First-principles data

Within DFT (r2SCAN), I1 Ni1 O6 Pd1 in P4_2nm is found to have a net magnetization of 0.16 T and a spin polarization at the Fermi level of -33 %.